First-principles data

1. the aqueous cleavage of the Si-O bond of SiF2-O in the ring SiF2O(SiH2O) (a cluster model of strained SiO2) by H3PO4, 3 further explicit waters, etchant at 1 mol/L, associative path: ωB97M-V/SMD//B3LYP-D4 (remark: this method missed its lab check) electronic energy of the reactant complex relative to the separated reactants -29.6 kJ/mol, electronic energy of the first intermediate relative to the separated reactants (adduct) -73.5 kJ/mol, electronic energy of the second transition state relative to the separated reactants (2 H transfers) -53.6 kJ/mol, electronic energy of the second intermediate relative to the separated reactants (adduct) -85.5 kJ/mol, electronic energy of the third transition state relative to the separated reactants (Si-O forms and H transfer) -45.9 kJ/mol, electronic energy of the third intermediate relative to the separated reactants (adduct) -87.6 kJ/mol
2. aqueous oxidation of the Si-Si bond of SiF-Si at a corner of a ten-atom cage cut from silicon and capped with H, as on a (111) face (a cluster model of silicon) by peracetic acid with HF, 3 additional explicit water molecules, 1 M preassociated etchant, stepwise oxidation: ωB97M-V/SMD//B3LYP-D4 (remark: this method missed its lab check) electronic energy of the reactant complex relative to the separated reactants -32.6 kJ/mol, electronic energy of the first transition state relative to the separated reactants (Si-O forms and 3 H transfers) 12.0 kJ/mol, electronic energy of the intermediate relative to the separated reactants (adduct) 5.1 kJ/mol, electronic energy of the second transition state relative to the separated reactants (Si-O forms, Si-Si breaks, O-O breaks and 2 H transfers) 28.8 kJ/mol, electronic energy of the product complex relative to the separated reactants -540.3 kJ/mol
3. Si–F cleavage reaction of Si(OH)3-F with OH⁻ in water, no extra explicit H2O, [etchant] = 1 M, associative mechanism: ωB97M-V/SMD//B3LYP-D4 (remark: this method missed its lab check; with so few waters the separated reactants lie too high, so the etchant seems too reactive) electronic energy of the reactant complex relative to the separated reactants -101.1 kJ/mol, electronic energy of the first transition state relative to the separated reactants (Si-O forms and H transfer) -49.4 kJ/mol, electronic energy of the intermediate relative to the separated reactants (adduct) -123.8 kJ/mol, electronic energy of the second transition state relative to the separated reactants (Si-F breaks) -95.5 kJ/mol, electronic energy of the product complex relative to the separated reactants -97.0 kJ/mol
4. acidic H3O⁺-promoted hydrolysis of Ge(GeH3)3-GeH3 in water breaking the Ge-Ge bond (cluster model of Ge), reactants plus 3 explicit H2O, etchant conc. 1 M, direct non-adduct route: ωB97M-V/SMD//B3LYP-D4 (remark: this method missed its lab check) electronic energy of the reactant complex relative to the separated reactants -31.2 kJ/mol, electronic energy of the transition state relative to the separated reactants (Ge-O forms, Ge-Ge breaks and 2 H transfers) 142.0 kJ/mol, electronic energy of the product complex relative to the separated reactants -4.3 kJ/mol
5. the aqueous oxidation of the Si-Si bond of Si(SiH3)(OH)2-SiH3 (a cluster model of silicon) by H2O2, no further explicit waters, etchant at 1 mol/L, one-step oxidation: ωB97M-V/SMD//B3LYP-D4 (remark: this method missed its lab check) electronic energy of the reactant complex relative to the separated reactants -24.7 kJ/mol, electronic energy of the product complex relative to the separated reactants -582.6 kJ/mol
6. H3O⁺-assisted Si–O scission of Si(NH2)3-OSiH3 (SiON cluster model) by H3PO4 in water, 3 additional explicit water molecules, 1 M preassociated etchant, associative pathway: ωB97M-V/SMD//B3LYP-D4 (remark: this method missed its lab check) electronic energy of the reactant complex relative to the separated reactants -102.6 kJ/mol, electronic energy of the first transition state relative to the separated reactants (Si-O forms) -87.1 kJ/mol, electronic energy of the first intermediate relative to the separated reactants (adduct) -189.8 kJ/mol, electronic energy of the second transition state relative to the separated reactants (2 H transfers) -161.7 kJ/mol, electronic energy of the second intermediate relative to the separated reactants (adduct) -184.1 kJ/mol, electronic energy of the third transition state relative to the separated reactants (Si-O forms and H transfer) -165.4 kJ/mol
7. aqueous Si-Si bond cleavage of SiH2-Si by HF2⁻ plus NH4⁺, ten-atom silicon cage capped with H, edge site, as on the (100) face (cluster model), 3 additional explicit water molecules, 1 M preassociated etchant, associative pathway: ωB97M-V/SMD//B3LYP-D4 (remark: this method missed its lab check) electronic energy of the reactant complex relative to the separated reactants -24.9 kJ/mol, electronic energy of the first transition state relative to the separated reactants (Si-F forms and 2 H transfers) 18.3 kJ/mol, electronic energy of the first intermediate relative to the separated reactants (adduct) 2.2 kJ/mol, electronic energy of the second intermediate relative to the separated reactants (with the bond broken and a new group on the center) 37.0 kJ/mol, electronic energy of the third transition state relative to the separated reactants (H transfer) 53.7 kJ/mol, electronic energy of the product complex relative to the separated reactants -104.8 kJ/mol
8. the aqueous cleavage of the Si-N bond of Si(OH)3-NHSiH3 (a cluster model of silicon nitride) by water, 6 further explicit waters, in pure water, associative path: ωB97M-V/SMD//B3LYP-D4 (remark: this method missed its lab check) electronic energy of the reactant complex relative to the separated reactants -51.3 kJ/mol, electronic energy of the first transition state relative to the separated reactants (Si-O forms) 4.8 kJ/mol, electronic energy of the intermediate relative to the separated reactants (adduct) -1.1 kJ/mol, electronic energy of the second transition state relative to the separated reactants (Si-N breaks) 6.7 kJ/mol, electronic energy of the product complex relative to the separated reactants -81.7 kJ/mol
9. F⁻-induced Ti–O bond scission in the TiO2 model cluster Ti(OH)3-OTi(OH)3 in water, explicit solvation +1 H₂O, etchant 1 mol·L⁻¹, initial binding of the incoming group at the metal: ωB97M-V/SMD//B3LYP-D4 (remark: this method missed its lab check; includes the metal's uptake of water; the metal may hold too few waters; with so few waters the separated reactants lie too high, so the etchant seems too reactive; forms with a further bridge, which can be much lower, were left out) electronic energy of the reactant complex relative to the separated reactants -91.2 kJ/mol, electronic energy of the first transition state relative to the separated reactants (Ti-F forms) -76.9 kJ/mol, electronic energy of the intermediate relative to the separated reactants (with the bond whole and a new group other than water on the metal) -114.5 kJ/mol, electronic energy of the second transition state relative to the separated reactants (Ti-O breaks) -71.1 kJ/mol, electronic energy of the product complex relative to the separated reactants -83.8 kJ/mol
10. the aqueous cleavage of the Ge-O bond of Ge(OH)3-OGe(OH)3 (a cluster model of GeO2) by HF, 6 further explicit waters, etchant at 1 mol/L, associative path: ωB97M-V/SMD//B3LYP-D4 (remark: this method missed its lab check) electronic energy of the reactant complex relative to the separated reactants -74.2 kJ/mol, electronic energy of the first transition state relative to the separated reactants (Ge-F forms) -62.1 kJ/mol, electronic energy of the first intermediate relative to the separated reactants (adduct) -92.3 kJ/mol, electronic energy of the second transition state relative to the separated reactants (H transfer) -73.7 kJ/mol, electronic energy of the second intermediate relative to the separated reactants (adduct) -85.7 kJ/mol, electronic energy of the third transition state relative to the separated reactants (Ge-O breaks) -66.6 kJ/mol
11. H3O⁺-assisted cleavage of the Si-Si bond in the silicon model cluster SiH2F-SiH3 by HF in water, 3 additional explicit water molecules, 1 M preassociated etchant, associative pathway: ωB97M-V/SMD//B3LYP-D4 (remark: this method missed its lab check) electronic energy of the reactant complex relative to the separated reactants -18.8 kJ/mol, electronic energy of the first transition state relative to the separated reactants (Si-F forms and H transfer) -19.4 kJ/mol, electronic energy of the intermediate relative to the separated reactants (adduct) -22.1 kJ/mol, electronic energy of the second transition state relative to the separated reactants (Si-Si breaks and H transfer) 48.9 kJ/mol, electronic energy of the product complex relative to the separated reactants -144.1 kJ/mol
12. the aqueous oxidation of the Ge-Ge bond of GeH(OH)2-GeH3 (a cluster model of germanium) by H2O2 with NH3, 3 further explicit waters, etchant at 1 mol/L, its parts already together, multistep oxidation: ωB97M-V/SMD//B3LYP-D4 (remark: this method missed its lab check) electronic energy of the reactant complex relative to the separated reactants -46.0 kJ/mol, electronic energy of the first transition state relative to the separated reactants (Ge-O forms and H transfer) -15.0 kJ/mol, electronic energy of the intermediate relative to the separated reactants (adduct) -29.7 kJ/mol, electronic energy of the second transition state relative to the separated reactants (Ge-O forms, Ge-Ge breaks, O-O breaks and H transfer) 38.0 kJ/mol, electronic energy of the product complex relative to the separated reactants -421.1 kJ/mol
13. oxidative attack of HO2⁻ on the Si–Si bond of the SiH2(SiH3)–SiH3 cluster model of Si in water, cluster-continuum, 1 added explicit waters, etchant at 1 M, stepwise oxidative path: ωB97M-V/SMD//B3LYP-D4 (remark: this method missed its lab check; with so few waters the separated reactants lie too high, so the etchant seems too reactive) electronic energy of the reactant complex relative to the separated reactants -26.9 kJ/mol, electronic energy of the first transition state relative to the separated reactants (Si-O forms) -26.9 kJ/mol, electronic energy of the intermediate relative to the separated reactants (with the bond whole) -47.3 kJ/mol, electronic energy of the second transition state relative to the separated reactants (Si-O forms, Si-Si breaks and O-O breaks) -10.3 kJ/mol, electronic energy of the product complex relative to the separated reactants -552.5 kJ/mol
14. aqueous hydrolytic cleavage of the Si–Si bond of SiH3–SiH3 by water, a molecular cluster model of silicon, 1 extra explicit H2O, pure water with no added etchant, direct, adduct-free: ωB97M-V/SMD//B3LYP-D4 (remark: this method missed its lab check) electronic energy of the reactant complex relative to the separated reactants -10.9 kJ/mol, electronic energy of the transition state relative to the separated reactants (Si-O forms, Si-Si breaks and H transfer) 122.9 kJ/mol, electronic energy of the product complex relative to the separated reactants -85.4 kJ/mol
15. aqueous-phase scission of the gallium–oxygen bond in Ga(OH)2(H2O)-OGa(OH)2(H2O) (a molecular model for Ga2O3) by the HF2⁻ ion, 3 additional explicit H₂O, etchant at 1 mol L⁻¹, path starting with binding of the new group at the metal center: ωB97M-V/SMD//B3LYP-D4 (remark: this method missed its lab check; includes the metal's uptake of water; the metal may hold too few waters; forms with a further bridge, which can be much lower, were left out) electronic energy of the reactant complex relative to the separated reactants -93.1 kJ/mol, electronic energy of the first transition state relative to the separated reactants (Ga-F forms) -82.4 kJ/mol
16. aqueous cleavage of the Si-O bond of Si(OH)2-O in the ring Si(OH)2O(SiH2O) (a cluster model of strained SiO2) by HF2⁻ with NH4⁺, 3 additional explicit water molecules, 1 M preassociated etchant, associative pathway: ωB97M-V/SMD//B3LYP-D4 (remark: this method missed its lab check) electronic energy of the reactant complex relative to the separated reactants -49.8 kJ/mol, electronic energy of the first transition state relative to the separated reactants (Si-F forms and H transfer) -39.1 kJ/mol, electronic energy of the intermediate relative to the separated reactants (adduct) -92.1 kJ/mol, electronic energy of the second transition state relative to the separated reactants (Si-O breaks and H transfer) -86.2 kJ/mol, electronic energy of the product complex relative to the separated reactants -167.6 kJ/mol
17. aqueous-phase scission of the silicon–nitrogen bond in Si(CH3)(OH)2-NHSiH3 (a molecular model for SiCN) by the H2F3⁻ ion, 3 additional explicit H₂O, etchant at 1 mol L⁻¹, associative reaction path: ωB97M-V/SMD//B3LYP-D4 (remark: this method missed its lab check) electronic energy of the reactant complex relative to the separated reactants -55.0 kJ/mol, electronic energy of the first transition state relative to the separated reactants (Si-F forms) -25.6 kJ/mol, electronic energy of the intermediate relative to the separated reactants (adduct) -78.3 kJ/mol, electronic energy of the second transition state relative to the separated reactants (Si-N breaks) -74.3 kJ/mol, electronic energy of the product complex relative to the separated reactants -121.9 kJ/mol
18. Si–N bond cleavage in Si(NH2)2(OH)-NHSiH3 (silicon nitride cluster model) via acid hydrolysis with aqueous H3O⁺, 2 additional explicit H₂O, etchant at 1 mol L⁻¹, associative reaction path: ωB97M-V/SMD//B3LYP-D4 (remark: this method missed its lab check) electronic energy of the reactant complex relative to the separated reactants -92.4 kJ/mol, electronic energy of the first transition state relative to the separated reactants (Si-O forms) -78.1 kJ/mol, electronic energy of the first intermediate relative to the separated reactants (adduct) -99.0 kJ/mol, electronic energy of the second transition state relative to the separated reactants (3 H transfers) -82.0 kJ/mol, electronic energy of the second intermediate relative to the separated reactants (adduct) -158.4 kJ/mol, electronic energy of the third transition state relative to the separated reactants (Si-O forms) -118.3 kJ/mol
19. H2PO4⁻-mediated Si–N bond breaking in the Si(OH)2F-NHSiH3 cluster model of silicon nitride in water, 3 additional explicit H₂O, etchant at 1 mol L⁻¹, associative reaction path: ωB97M-V/SMD//B3LYP-D4 (remark: this method missed its lab check) electronic energy of the reactant complex relative to the separated reactants -54.2 kJ/mol, electronic energy of the first transition state relative to the separated reactants (Si-O forms) -50.2 kJ/mol, electronic energy of the first intermediate relative to the separated reactants (adduct) -62.6 kJ/mol, electronic energy of the second transition state relative to the separated reactants (H transfer) -27.1 kJ/mol, electronic energy of the second intermediate relative to the separated reactants (adduct) -76.6 kJ/mol, electronic energy of the third transition state relative to the separated reactants (Si-N breaks) -57.7 kJ/mol
20. aqueous cleavage of the Si-O bond of Si(OH)3-OAs(OH)2 (a cluster model of arsenic-doped oxide) by HF with HCl, 3 additional explicit water molecules, 1 M preassociated etchant, associative pathway: ωB97M-V/SMD//B3LYP-D4 (remark: this method missed its lab check) electronic energy of the reactant complex relative to the separated reactants -64.8 kJ/mol, electronic energy of the first transition state relative to the separated reactants (Si-F forms and H transfer) -21.7 kJ/mol, electronic energy of the first intermediate relative to the separated reactants (adduct) -71.1 kJ/mol, electronic energy of the second transition state relative to the separated reactants (H transfer) -47.3 kJ/mol, electronic energy of the second intermediate relative to the separated reactants (adduct) -52.9 kJ/mol, electronic energy of the third transition state relative to the separated reactants (H transfer) -39.1 kJ/mol
21. the aqueous cleavage of the Al-N bond of Al(NH2)2(NH3)-NHAl(NH2)2(NH3) (a cluster model of AlN) by HF with H3O⁺, 3 further explicit waters, etchant at 1 mol/L, its parts already together, a path on which the metal first binds the new group: ωB97M-V/SMD//B3LYP-D4 (remark: this method missed its lab check; includes the metal's uptake of water; the metal may hold too few waters; forms with a further bridge, which can be much lower, were left out) electronic energy of the reactant complex relative to the separated reactants -548.6 kJ/mol, electronic energy of the first transition state relative to the separated reactants (Al-F forms) -505.1 kJ/mol, electronic energy of the intermediate relative to the separated reactants (with the bond whole and a new group other than water on the metal) -576.4 kJ/mol, electronic energy of the second transition state relative to the separated reactants (Al-N breaks) -496.4 kJ/mol, electronic energy of the product complex relative to the separated reactants -605.7 kJ/mol
22. Si-Si cleavage by HF2⁻(aq) in silicon modeled as the SiH3-SiH3 cluster, 4 additional explicit H₂O, etchant at 1 mol L⁻¹, associative reaction path: ωB97M-V/SMD//B3LYP-D4 (remark: this method missed its lab check) electronic energy of the reactant complex relative to the separated reactants -14.4 kJ/mol, electronic energy of the first transition state relative to the separated reactants (Si-F forms) 16.1 kJ/mol, electronic energy of the first intermediate relative to the separated reactants (adduct) 13.7 kJ/mol, electronic energy of the second intermediate relative to the separated reactants (with the bond broken and a new group on the center) 48.9 kJ/mol, electronic energy of the third transition state relative to the separated reactants (2 H transfers) 58.6 kJ/mol, electronic energy of the product complex relative to the separated reactants -122.9 kJ/mol
23. aqueous oxidation of the Ge-Si bond of GeH2-Si on an edge of a ten-atom cage cut from silicon and capped with H, as on a (100) face, with Si elsewhere (a cluster model of SiGe) by H2O2, stepwise oxidative pathway, 1 M etchant, 3 added explicit waters: ωB97M-V/SMD//B3LYP-D4 (remark: this method missed its lab check) electronic energy of the reactant complex relative to the separated reactants -24.8 kJ/mol, electronic energy of the first transition state relative to the separated reactants (Si-O forms and 2 H transfers) 47.3 kJ/mol, electronic energy of the intermediate relative to the separated reactants (with the bond whole) 44.6 kJ/mol, electronic energy of the second transition state relative to the separated reactants (Ge-O forms, Ge-Si breaks, O-O breaks and H transfer) 81.1 kJ/mol, electronic energy of the product complex relative to the separated reactants -430.9 kJ/mol
24. HF-mediated Si–N bond cleavage in the SiF3-NHSiH3 cluster model of SiN_x in water, no extra explicit H2O, [etchant] = 1 M, associative mechanism: ωB97M-V/SMD//B3LYP-D4 (remark: this method missed its lab check) electronic energy of the reactant complex relative to the separated reactants -12.9 kJ/mol, electronic energy of the first transition state relative to the separated reactants (Si-F forms and H transfer) 46.2 kJ/mol, electronic energy of the intermediate relative to the separated reactants (adduct) -101.0 kJ/mol, electronic energy of the product complex relative to the separated reactants -46.7 kJ/mol